First-principles data

1. In₂Cu₂SiS₆ (#9), neutral missing indium atom (site 1 of 2), 44-atom cell: PBEsol (remark: doubtful) total spin magnetic moment of the cell 0.319 μ_B, highest spin magnetic moment among all atomic sites 0.061 μ_B
2. Ga₂CdO₄ (#111), neutral missing cadmium atom, 28-atom cell: PBEsol total spin magnetic moment of the cell 2 μ_B, highest spin magnetic moment among all atomic sites 0.407 μ_B
3. V₂Cu₃O₈ (#14), sulfur replacing oxygen (site 1 of 4), 1 in 16: r2SCAN (remark: not the ground state) total spin magnetic moment of the cell 6 μ_B, highest spin magnetic moment among all atomic sites 0.677 μ_B
4. NiRb₂F₄ (#139), iron replacing nickel, 1 in 4: PBEsol (remark: doubtful: the moment doesn't fit the electron count, so bands are partly filled on this k-mesh) total spin magnetic moment of the cell 2.16 μ_B, highest spin magnetic moment among all atomic sites 3.455 μ_B